DFT results

[LDA] BaSb4O6 in No. 123, constrained to the BaV4O6 lattice: DOS near E_F (about ±0.4 eV) = 0.149 states/eV per atom
[PBEsol] Pt6Pd5Si in Cmmm: DOS near E_F (about ±0.4 eV) = 1.094 states/eV per atom
[OFR2] VCrRh10 in Imm2: DOS near E_F (about ±0.4 eV) = 1.129 states/eV per atom
[HSE06] Cd3Y4Fe2 in P2/m, spins ferromagnetic: DOS near E_F (about ±0.4 eV) = 0.543 states/eV per atom, degree of spin polarisation around E_F = -5.06 %, largest atomic spin magnetic moment = 2.493 μ_B
[r²SCAN] Ti6C3N2 in No. 12, -3% biaxial strain parallel to (010): DOS near E_F (about ±0.4 eV) = 0.332 states/eV per atom, ΔE vs. the undeformed cell = 33.17 meV/atom, direction-averaged in-plane stress σ_ip (positive for tension) = -16.86 GPa
[PBEsol] NbSn2PtTe7Se in Pm: DOS near E_F (about ±0.4 eV) = 0.555 states/eV per atom
[optB88-vdW] intermetallic Hf3Co8Au in No. 160: DOS near E_F (about ±0.4 eV) = 1.348 states/eV per atom, degree of spin polarisation around E_F = -41.38 %, largest atomic spin magnetic moment = 0.951 μ_B
[r²SCAN] intermetallic HfTi2Zn2Al2 in No. 12 (remark: doubtful: the average over energy may be far from the value at the Fermi level itself, and can even change the other way): DOS near E_F (about ±0.4 eV) = 0.694 states/eV per atom
[OFR2] Y3TiCo8 in R3m, at 2.5 GPa (remark: doubtful: the average over energy may be far from the value at the Fermi level itself, and can even change the other way): DOS near E_F (about ±0.4 eV) = 1.035 states/eV per atom
[r²SCAN] Al3MgZn4Rh4Ir4 in No. 111 (remark: doubtful): DOS near E_F (about ±0.4 eV) = 0.337 states/eV per atom
[PBEsol] Al2CuCoRu2Ti2 in No. 115, ordering with P-4m2 symmetry, 33% of pairs unlike: DOS near E_F (about ±0.4 eV) = 0.395 states/eV per atom
[vdW-DF-cx+U] TiCaSeO6 in No. 162: DOS near E_F (about ±0.4 eV) = 0.488 states/eV per atom, degree of spin polarisation around E_F = -34.94 %, largest atomic spin magnetic moment = 0.174 μ_B
[WC] intermetallic Ta2IrAl3 in No. 194: DOS near E_F (about ±0.4 eV) = 0.524 states/eV per atom
[r²SCAN] Ti4Zr2NbScAs4 in No. 38: DOS near E_F (about ±0.4 eV) = 0.585 states/eV per atom
[LDA+SOC] niobium tungsten rhenium telluride Nb2WReTe8 in No. 25: DOS near E_F (about ±0.4 eV) = 0.582 states/eV per atom
[r2SCAN+rVV10] ZrPt3TeSe7 in No. 156: DOS near E_F (about ±0.4 eV) = 0.230 states/eV per atom
[HSE06] TiFeN in P4/nmm, spins up-up-down-down: DOS near E_F (about ±0.4 eV) = 0.321 states/eV per atom, degree of spin polarisation around E_F = 1.79 %, largest atomic spin magnetic moment = 2.740 μ_B
[AM05] lanthanum rhodium germanide La3Rh4Ge4 in No. 71, +3% biaxial strain parallel to (001): DOS near E_F (about ±0.4 eV) = 0.672 states/eV per atom
[LDA] intermetallic Hf2FeCo3 in No. 194: DOS near E_F (about ±0.4 eV) = 1.167 states/eV per atom, degree of spin polarisation around E_F = -2.09 %, largest atomic spin magnetic moment = 0.308 μ_B
[LDA] intermetallic Ce2Zn17 in No. 166: DOS near E_F (about ±0.4 eV) = 1.082 states/eV per atom, degree of spin polarisation around E_F = 43.61 %, largest atomic spin magnetic moment = 0.561 μ_B
[PBEsol] iron digermanide in No. 123, spins antiparallel between neighbouring (110) planes: DOS near E_F (about ±0.4 eV) = 0.581 states/eV per atom, largest atomic spin magnetic moment = 0.000 μ_B, relative energy vs. the run started from ferromagnetic order = 1.82 meV per Fe atom; vs measured: FeGe2 (I4/mcm): ordered moment = 1 μB (for Fe, 4.2 K, approximate)
[r2SCAN+D3(BJ)] LuSe5 in Cmcm, on the lattice of ScSe5: DOS near E_F (about ±0.4 eV) = 0.339 states/eV per atom
[mBEEF] intermetallic Fe3Au8 in No. 12, spin polarization neglected: DOS near E_F (about ±0.4 eV) = 0.972 states/eV per atom
[r²SCAN] Y4Ir7Pb6 in Im-3m: DOS near E_F (about ±0.4 eV) = 0.376 states/eV per atom
[optB88-vdW] barium yttrium carbide Ba5YC6 in No. 12, uniaxially strained by +1.5% along [010], zero transverse strain: DOS near E_F (about ±0.4 eV) = 1.119 states/eV per atom
[r²SCAN] intermetallic NbW2Mo8 in No. 12, +1.2% biaxial strain parallel to (001): DOS near E_F (about ±0.4 eV) = 0.527 states/eV per atom, ΔE vs. the undeformed cell = 5.905 meV/atom, direction-averaged in-plane stress σ_ip (positive for tension) = 5.034 GPa
[vdW-DF3-opt2] intermetallic Hf5Ga4 in No. 193, constrained to the Hf5Al4 lattice: DOS near E_F (about ±0.4 eV) = 0.888 states/eV per atom
[rev-vdW-DF2] NbW2MoS8 in Pmm2, +3.6% shear strain between [001] and [100]: DOS near E_F (about ±0.4 eV) = 0.299 states/eV per atom, ΔE vs. the undeformed cell = 5.988 meV/atom, τ = 2.960 GPa
[PBEsol] intermetallic Co3Zn2Al in No. 139: DOS near E_F (about ±0.4 eV) = 1.179 states/eV per atom
[TM] intermetallic CoRhNi4Al8 in No. 10: DOS near E_F (about ±0.4 eV) = 0.260 states/eV per atom
[r2SCAN+SOC] Pd2AuCuSn4 in P-3m1: DOS near E_F (about ±0.4 eV) = 0.330 states/eV per atom
[vdW-DF-cx] Ta2Zr4SiC4 in No. 12, at a pressure of 2 GPa: DOS near E_F (about ±0.4 eV) = 0.335 states/eV per atom